O_i in a-InGaZnO4, at a site where it rests at charge 0 as a peroxide ion, with O bonded to Ga at 1.94 Å, In at 2.21 Å, and O bonded to In at 2.10 Å, Zn at 2.17 Å, Fermi level at the conduction band minimum, against ½O2 by DD-PBE0 (remark: a learned potential made the glass; not checked against measurements, and a related check on crystals missed; a single hole may be bound too weakly; one site in one model) => formation energy at charge -1 -0.30 eV
Al(N(CH3)2)I adsorbed on Al-terminated θ-CuAl2(001) by optB88-vdW//rev-vdW-DF2 (remark: the same calculation in rev-vdW-DF2 missed its lab check) => E_form (ref. Al(s), CH4(g), NH3(g), HI(g), H2(g)) -1.51 eV
adsorbed W(CH3)2 on W(110) by RPBE//rev-vdW-DF2 (remark: the same calculation in rev-vdW-DF2 missed its lab check) => reaction energy of formation from solid tungsten, gaseous CH4 and gaseous H2 1.64 eV
Al(C2H5)3Cl* on Al/Ni-terminated NiAl(110) by rev-vdW-DF2 (remark: this method missed its lab check) => E_form using solid Al and CH4, HCl and H2 gases as references 2.33 eV